Simulation summary

ωB97M-V//ωB97X-D3(BJ) gives the gas-phase reaction Si(CH3)3(N(CH3)2) + Si(OCH3)(OSiH3)3 → Si(CH3)3(OCH3) + Si(OSiH3)3(N(CH3)2) (second reactant: a molecular model of a methoxy group; surface modeled: silica) a transmission coefficient κ (Eckart tunneling, highest TS, 100 °C) of 1, a transmission coefficient κ (Eckart tunneling, highest TS, 200 °C) of 1, a transmission coefficient κ (Eckart tunneling, highest TS, 300 °C) of 1 and a transmission coefficient κ (Eckart tunneling, highest TS, 400 °C) of 1.

ωB97M-V//ωB97X-D3(BJ) predicts that the gas-phase oxidative addition Ir(MeCp) + H2O → IrH(MeCp)(OH) has an Eckart κ(T) at T = 100 °C for the highest TS of the reaction on the singlet surface of 1, an Eckart κ(T) at T = 200 °C for the highest TS of the reaction on the singlet surface of 1, an Eckart κ(T) at T = 300 °C for the highest TS of the reaction on the singlet surface of 1 and an Eckart κ(T) at T = 400 °C for the highest TS of the reaction on the singlet surface of 1.